compound; space group; method; result
ordered Sn0.5Si0.5O2; C222_1; GGA-PBEsol; "density 3.591 g/cm³; mean distance to the nearest neighbour 1.688 Å; lattice constant a 7.209 Å; lattice constant b 7.234 Å; lattice constant c 7.477 Å; mean distance from the Sn site to its 4 nearest neighbours 1.945 Å"
L10 AuCu; -; r2SCAN+rVV10; "density of states within about 0.2 eV of the Fermi level 0.291 states/eV per atom; mean Fermi velocity 11.70 10⁵ m/s"